DFT-r2SCAN predicts that Sr5In6 (P-6m2, hexagonal) has a mean atoms-in-molecules (AIM) charge on Sr of 1.26 e and a mean atoms-in-molecules (AIM) charge on In of -1.05 e.
r2SCAN+rVV10 predicts that C14H10BrNO2 (P-1, triclinic) has a heat of formation of -0.1 eV/atom.
DFT-r2SCAN gives TiTa3Nb2 (Cmmm, orthorhombic) a ρλ along the worst axis of 9.66 ×10⁻¹⁶ Ω m².
DFT-r2SCAN gives SrMg3Au2 (P6/mmm, hexagonal) a real permittivity ε′ at 633 nm of -17 and an imaginary dielectric function ε2(633 nm) of 10.
DFT-r2SCAN predicts that Sr4Pt (Pm-3m, cubic) has a Vzz(Pt) of 0.00 ×10²¹ V/m².
DFT-r2SCAN predicts that Zr2NbC2 (C2/m, monoclinic) has a ρλ along the worst axis of 20.2 ×10⁻¹⁶ Ω m².
DFT-r2SCAN gives BaPtZn2Sn (I4mm, tetragonal) a n(Sn 5s) per atom summed over filled states of 1.7, an occupied Sn 5s band center relative to the Fermi level of -7.30 eV, a n(Sn 5p) per atom summed over filled states of 3.7 and an occupied Sn 5p band center relative to the Fermi level of -2.38 eV.
DFT-r2SCAN gives Cu2NpSb2O4Se2 (C2/m, monoclinic) a valence band effective density of states Nv at 300 K of 1.4e+20 per cm³, an energy separation to the next valence band of the same spin of 0.47 eV and an energy distance to the opposite-spin VBM of 0.01 eV.